compound & symmetry & case & theory & remark & lowest eigenvalue of the saddle-point elastic dipole tensor relative to the orientation-averaged ground state (positive for lattice expansion) [eV] & middle principal value of the elastic dipole difference between the transition state and the orientational average of the ground state, positive for expansion [eV] & largest principal value of the saddle-point elastic dipole tensor relative to the orientationally averaged ground-state dipole tensor (positive for lattice expansion) [eV] \\
\hline
columbium (Nb) & Im$\bar{3}$m, no. 229 & O diffusing interstitially, path: the lowest for long-range travel & DFT (PBEsol) & an unconfirmed saddle; this method missed its lab check & 0.7 & 4.4 & 4.4 \\
elemental rhodium (Rh) & Fm$\bar{3}$m, no. 225 & vacancy-mediated vanadium diffusion on the Rh sublattice, path: the lowest for long-range travel & DFT (PBEsol) & a rival form or path lies close; this method missed its lab check & 1.1 & 1.1 & 12.0 \\